[ωB97X-D3(BJ)] exchange reaction MoBr4(g) + BCl3(g) → MoBr3Cl(g) + BBrCl2(g): r_Mo–Cl (new bond in product 1) = 2.22 Å, Mayer bond index for the Mo-Cl bond formed in the first product = 1.13, charge on Mo in the first product from Hirshfeld population analysis = 0.52 e, new B–Br bond length in the second product = 1.90 Å, B-Br Mayer BO (bond formed, product 2) = 1.34, B Hirshfeld charge (product 2) = 0.14 e
[ωB97X-D3(BJ)] the gas-phase protolysis MoCl2F4 + HCl → MoCl3F3 + HF: r_Mo–Cl (new bond in product 1) = 2.26 Å, Mayer bond index for the Mo-Cl bond formed in the first product = 1.15, charge on Mo in the first product from Hirshfeld population analysis = 0.92 e, new H–F bond length in the second product = 0.93 Å, H-F Mayer BO (bond formed, product 2) = 0.97